Computed values

O in place of one Si atom in the top plane of the Si-terminated tetragonal MoSi2(112) surface, O relaxes off the site; BEEF-vdW on rescaled rev-vdW-DF2 geometries (remark: the same calculation in rev-vdW-DF2 missed its lab check on pure metals); E_f(O_Si) referenced to H₂O(g) − H₂(g) and solid Si 0.09 eV; E_seg (vs. equivalent site 4.4 Å deep, negative when this site is preferred) -3.57 eV
amorphous Ta₅₀Si₂₀N₃₀ with one Ta atom replaced by Ru, site-averaged; PBEsol on r2SCAN geometries (remark: not checked against measurements; a learned potential made the glass); ΔE_sub, reference: bulk Ru, bulk Ta 0.95 eV